- Cd4SSeTe2 (Pm): DFT-r2SCAN average distance from the Cd site to its first coordination shell 3.102 Å